Sn3CuO4 (P4mm); PBE+D3(BJ); density of states within about 0.4 eV of the Fermi level 0.193 states/eV per atom
Y2SSe2 (P-6m2), (11-20) surface, 4.4 Å film; HSE06@PBE; calculated band gap 2.04 eV